NbSi2Ti2 (space group P4/mbm, tetragonal), uniaxially strained by +1.5% along [110] by OFR2 → volume 15.3 Å³/atom